Formula; Symmetry; System; Method; Remark; Result
one Mn atom on free-standing graphene with a divacancy whose 4 rim atoms are replaced by O; -; -; RPBE on r²SCAN+rVV10 geometries; "not checked against measurements; assumes that the spin changes freely"; E_b for penetration through the sheet, from the landing site 0.76 eV
t-phase HfO2 (P42/nmc) with 3.12% Be (cation-site basis) and 1.56% compensating O vacancies (O-site basis); -; fully relaxed, single Hf31BeO63 SQS; r²SCAN; "not checked against measurements; the tetragonal cell is distorted, and is tetragonal only on average; the cell is held, and may deform if free"; mean optical dielectric constant 4.63
Ta (tantalum metal); Im-3m, #229; stretched along [100] with all other stress components relaxed to a constant 4 GPa hydrostatic pressure, stress and strain in excess of their hydrostatic values; RPBE; -; "true tensile stress at 1% strain 1.37 GPa; true tensile stress at 2.5% strain 3.42 GPa; true tensile stress at 5% strain 6.53 GPa; true tensile stress at 7.5% strain 8.84 GPa; true tensile stress at 10% strain 10.9 GPa; true tensile stress at 12.5% strain 12.4 GPa"
NiAl (nickel monoaluminide); Pm-3m, #221; freestanding 1.07 nm thick membrane with (111) surface orientation, made, 13 atomic layers, Al-terminated on both sides, ordered N adlayer of 7.1 atoms/nm² on the top surface, T = 300 K, transport along [10-1], projected onto atomic spheres; r²SCAN; -; "ballistic conductance fraction on the N adatoms 4.7 %; layer-resolved ballistic conductance fraction (layer 1 from the top, Al plane) 2.0 %; layer-resolved ballistic conductance fraction (layer 2 from the top, Ni plane) 15.2 %; layer-resolved ballistic conductance fraction (layer 3 from the top, Al plane) 1.1 %; layer-resolved ballistic conductance fraction (layer 4 from the top, Ni plane) 12.5 %; layer-resolved ballistic conductance fraction (layer 5 from the top, Al plane) 1.5 %"
bare ruthenium(0001); -; reaction butanal → C4H7O* + H* (by C-H scission), in-plane cell area 1.01 nm², pressure of the gas 10 Pa; transition-state theory on rev-vdW-DF2//r²SCAN+rVV10; this method missed its lab check on sticking probabilities; "Arrhenius activation energy E_a with the adsorbed state as initial state, T = 250 °C 0.04 eV; common logarithm of the forward reaction rate coefficient (per second, from the adsorbed state) at 250 °C 12.6; decadic logarithm of the reverse reaction rate constant, k in s⁻¹, at 250 °C 6.9; log10 of the fraction of impinging molecules that react at 250 °C 0.0"
(111)-oriented silicon with H termination (1 H per surface Si); -; reaction Si-H* + MgCp2 → Si-Mg(C5H5)* + CpH (ligand exchange on a hydrogen-ended surface), lateral cell size 1.15 nm²; HSE06-D3(BJ)//r²SCAN+rVV10; its k-points omit Γ, so the gap may be too wide; "calculated E_gap (thin slab, incl. surface states, before reaction) 1.85 eV; E_HOMO (slab, vs. vacuum, before reaction) -5.27 eV; position of the initial slab's lowest empty electronic state relative to E_vac -3.42 eV; calculated band gap E_g of the thin slab with surface states at the transition-state geometry 1.84 eV; calculated thin-slab band gap including surface states after the reaction and removal of any gaseous product 1.85 eV; highest occupied level of the slab relative to the vacuum level after the reaction and removal of any gaseous product -4.99 eV"
interstitial C at the asymmetric 61.9° grain boundary (1 -5 5)/(-7 -1 1) (Σ17) in bcc Mo; -; site ranked 41 of 64 from the most stable by a learned potential, 0.71 solute atoms per nm²; PBEsol; "not checked against measurements; may depend on the cell's size"; solute segregation energy with respect to the most stable solute site in bulk Mo (negative for attraction) -0.69 eV
zinc adatom on the (111) surface of nickel; -; -; rev-vdW-DF2; this method missed its lab check; "adsorption energy (negative values indicate binding) -1.52 eV; ΔE_f (reference: Zn(s)) -0.41 eV"
Fe-doped monoclinic Hf0.5Zr0.5O2 (P21/c) with Fe on 12.5% of cation sites and charge-compensating vacancies on 3.12% of O sites; -; fully relaxed, single Hf14Zr14Fe4O62 SQS; r²SCAN+rVV10; -; "mean Born dynamical charge of Fe 3.68 e; mean Born dynamical charge of Hf 5.19 e; mean Born dynamical charge of Zr 5.24 e; mean Born dynamical charge of O -2.59 e"
a-SiO2 with 4.1 surface OH sites per nm²; -; "band of the N-C stretch of CH3 bonded to N (mixed with the C-C stretch of CH3 bonded to C; the 3rd highest in wavenumber of 3 such; 2 modes per cell) at the reacting site after the step O-H* + Hf(NEtMe)4 → O-Hf(NEtMe)3* + HNEtMe, A_cell = 1.5 nm²"; rev-vdW-DF2; "not checked against measurements; one small patch, and a learned potential made the glass; the product may have lower forms"; surface-normal component of the infrared intensity per cell 68 km/mol
NaCl-type lanthanum monotelluride; -; structure optimized with r2SCAN; PBEsol; without dispersion, so weakly bound layers or chains may lie too far apart; v_F (Fermi-surface average) 6.50 ×10⁵ m/s
reaction Nb(NH2)2(g) + e⁻ → Nb(NH2)⁺(g) + NH2(g) + 2e⁻; -; -; B2GP-PLYP-D3(BJ)//ωB97X-D3(BJ); not checked against measurements; thermodynamic threshold energy at 0 K 10.58 eV
ZrO2; P42/nmc; tetragonal structure, in shear on (010) along [001], other stresses relaxed; HSE06 on r²SCAN geometries; the same calculation in r2SCAN missed its lab check; theoretical strength in shear τ_th (estimated at the strain of the r²SCAN stress peak) 0.58 GPa
reaction in which HF2⁻ cleaves the Ge–N bond of Ge(OH)3-NH2, a model fragment of an oxidised germanium nitride surface, in an aqueous medium; -; associative pathway, 3 additional explicit waters, etchant concentration 1 mol/L; ωB97M-V/SMD//B3LYP-D4; this method missed its lab check; electronic energy ΔE of the product complex referenced to the free reactants -102.8 kJ/mol
polar dissociation of an isolated PtOF2 molecule to PtF2⁺ and O⁻ by electron impact; -; -; B2GP-PLYP-D3(BJ)//ωB97X-D3(BJ); not checked against measurements; thermodynamic threshold energy at 0 K 12.50 eV
ligand substitution [In(H2O)6]³⁺ + C2H4NO2⁻ → [In(C2H4NO2)(H2O)4]²⁺ + 2 H2O in water; -; ligand, in any protonation state: acetohydroxamate; PBE0-D3(BJ)/SMD//B3LYP-D4 with 12 explicit outer waters; "the same calculation in ωB97M-V/SMD missed its lab check; the method's mean absolute error on like measurements is 2.2 log units"; log10 of the complex formation constant at 25 °C 12.2
a-InGaZnO (In:Ga:Zn = 2:1:3); -; "O atom (neighbours Zn at 1.94 Å (which has 4 O), Zn at 1.99 Å (4 O), In at 2.10 Å (6 O), In at 2.25 Å (5 O); 2.75 Å from the defect) at an O vacancy holding one H (charge -1; as H on metal; the missing O was bonded to 2 In and 1 Zn; nearest metals Zn at 1.8 Å, In at 2.1 Å, In at 2.3 Å, In at 3.3 Å and In at 3.4 Å)"; r²SCAN ΔSCF; "not checked against measurements; a learned potential made the glass; metals trap two of the electrons, and in HSE06 such forms are almost never as stable as charge +1; includes a lasting rearrangement of the glass; without the cell's charged background, about 0.2 eV higher per unit of positive charge"; oxygen 1s core-level binding energy minus its mean value in the film without defects 0.11 eV
abstraction WF6(g) + H(g) → WF5(g) + HF(g); -; -; ωB97X-D3(BJ); -; "R_W–F (reacting bond in reactant 1) 1.84 Å; Mayer bond index for the W-F bond that reacts in the first reactant 1.09; first reactant's Hirshfeld charge on tungsten 0.99 e"
the gas-phase dissociation SiH(NHMe)⁺ → SiH⁺ + NHMe; -; -; ωB97M-V//ωB97X-D3(BJ); not checked against measurements; reaction energy for dissociation at 0 K 3.81 eV
CH3CH(C)NC(CH3)N* → CH3C(N)N* + CH3CHC* on Co(0001); -; -; rev-vdW-DF2; this method missed its lab check; barrier height from the adsorbed reactant to the transition state 0.75 eV
free pair of neutral cesium and rhenium atoms; -; lowest-energy electronic solution found, head-on encounter, energy as E_CM; scalar-relativistic Hartree-Fock; "not checked against measurements; lacks spin-orbit coupling, which matters here"; "distance of closest approach at 3 eV 2.509 Å; distance of closest approach at 10 eV 1.954 Å; distance of closest approach at 30 eV 1.622 Å; distance of closest approach at 100 eV 1.300 Å"
a-Al2O3 slab with 7.2 surface OH per nm²; -; "reaction O-H* + Hf(NMe2)4 → O-Hf(NMe2)3* + HNMe2 (Hf(NMe2)4 = tetrakis(dimethylamido)hafnium) at a full inhibitor layer of butylphosphonic acid (bound by BuPO3H2 + OH* → PC4H10O3* + H2O; 5.4 per nm²), less one molecule per cell,, slab cell with a surface area of 1.11 nm²"; r²SCAN+rVV10; "not checked against measurements; from a constrained structure, not a true saddle; one patch of a glass that a learned potential made; the reference layer relaxed to a lower form; the slab has a lower form"; "apparent barrier (transition state vs. separated reactants) 4.71 eV; E_TS − E_IS, with the adsorbed state as initial state (IS) 5.62 eV"
SiMe3(NHSiMe3) adsorbed on bare β-Mo2N(001); -; coverage 0.69 per nm², reacted: split into Si2C5H16N (on Mo) and CH3 (on Mo), 1 Si-C bond opened; rev-vdW-DF2; "the same calculation in r2SCAN+rVV10 missed its lab check; the surface is metastable, as it has a lower form; other products may be lower"; energy of reactive adsorption from the gas phase, negative for exothermic adsorption -1.66 eV
ZnO (zinc(II) oxide); P63mc, #186; P_O at the (0001) I2 stacking fault, defect charge of -1; r²SCAN; -; "QTAIM charge of P in the site adjacent to the fault plane -0.96 e; nearest-neighbour distance of P at the site closest to the fault plane 2.206 Å; QTAIM charge of P at a site remote from the fault -0.99 e; shortest interatomic distance to P at a site far from the fault 2.206 Å"
H-terminated Ge(001)-(2×1) except at the reaction site; -; reaction H* + Cl* → HCl(g) (recombinative desorption) at the two atoms of one dimer (Ge-H and Sn-Cl), lateral cell area of 2.56 nm²; r²SCAN+rVV10; this method missed its lab check on barriers; "activation energy 1.70 eV; reverse barrier from the adsorbed products 0.02 eV; overall energy barrier including desorption (largest rise from any state to a later one) 1.96 eV"
amorphous In-Ga-Zn oxide (In:Ga:Zn = 2:1:1); -; "O atom (bonded to 2 In and 1 Zn; 3.04 Å from the defect) at an O vacancy holding two H (charge +2; as one H on metal and a hydroxyl; the missing O was bonded to 2 Ga and 1 Zn; nearest metals Ga at 1.8 Å, Ga at 1.9 Å, Zn at 2.1 Å, Ga at 2.5 Å and Ga at 3.7 Å)"; HSE06 on r²SCAN geometries; "such values missed their lab check; a learned potential made the glass"; ¹⁷O C_Q 5.91 MHz
a-In-Zn-O (cation ratio In:Zn = 2:1); -; "O atom (bonded to 2 In and 2 Zn; 1.87 Å from the defect) at an O vacancy (charge +2; the missing O was bonded to 1 In and 3 Zn; nearest metals Zn at 2.0 Å, Zn at 2.0 Å, Zn at 2.3 Å, In at 2.7 Å and In at 3.3 Å)"; r²SCAN; "such values missed their lab check; a learned potential made the glass"; "¹⁷O C_Q 2.27 MHz; asymmetry parameter η of the electric field gradient tensor 0.52"
N on O's site in amorphous In-Ga-Zn oxide (In:Ga:Zn = 1:4:1); -; mean over 6 sites with 3 Ga around the replaced O; HSE06; "a learned potential made the glass; not checked against measurements, and a related check on crystals missed; a single hole may be bound too weakly"; effective correlation energy U -0.33 eV
TiSi2 (titanium disilicide); Fddd, #70; N atoms randomly occupying interstitial sites, defect-to-lattice-site ratio 11.9:100; PBEsol; a cell changed shape, which a film might not allow; "minimum N–N nearest-neighbor distance 2.65 Å; smallest separation between any nitrogen atom and its nearest titanium neighbour 1.93 Å; smallest separation between any nitrogen atom and its nearest silicon neighbour 1.71 Å; minimum Ti–Ti nearest-neighbor distance 2.96 Å; smallest separation between any titanium atom and its nearest silicon neighbour 2.42 Å; minimum Si–Si nearest-neighbor distance 2.34 Å"
Ni2Si; Pnma; Si on Ni's site paired with one Ni vacancy; RPBE + transition-state theory with r²SCAN vibrations; the same calculation in r2SCAN missed its lab check on diffusion in compounds; log10 of the defect diffusion coefficient along the c axis in cm²/s at 300 °C -12.8
gas-phase reaction GaCp + H2O → Ga(OH) + CpH; -; -; transition-state theory on ωB97M(2)//PBE0-D3(BJ); "not checked against measurements; the barrier from the reactants' complex may be much higher"; "lg(k′/s⁻¹) at 200 °C and 100 Pa coreactant partial pressure, pseudo-first-order -5.7; lg(k′/s⁻¹) at 300 °C and 100 Pa coreactant partial pressure, pseudo-first-order -4.1; lg(k′/s⁻¹) at 400 °C and 100 Pa coreactant partial pressure, pseudo-first-order -3.0"
intermediate species formed as AlCl3 and N2H4 undergo gas-phase protonolysis to Al(NH2NH)Cl2 and HCl; -; singlet, whose only reacting bonds are the old H-N and the new Al-N, off the path; ωB97M-V//ωB97X-D3(BJ); not checked against measurements; relative enthalpy ΔH at 298 K (isolated reactants taken as zero) 6.2 kJ/mol